| compound | symmetry | theory | formation energy per atom [eV atom⁻¹] |
|---|---|---|---|
| monoclinic AgBSe₂ | C2/c | r2SCAN meta-GGA | -0.10 |
| Ti2RhSi2 | P4/mbm | r2SCAN+D3(BJ)-ATM | -0.96 |
| orthorhombic CaZn₅O₆ | C222 | DFT (PBEsol) | -1.68 |
| monoclinic SbP₃S₂Se₄ | Cm | HSE06+D3(BJ) | -0.08 |